First-principles data

[r²SCAN] substitutional Ti on Al sites at the Σ3 (111)[1-10] STGB in CsCl-structured NiAl, 1.76 solute atoms per nm²: shortest Ti-Ni distance = 2.40 Å, shortest Ti-Al distance = 2.91 Å, Bader charge of the Ti solute = 1.40 e, expansion normal to the boundary, relative to the clean one = 0.01 Å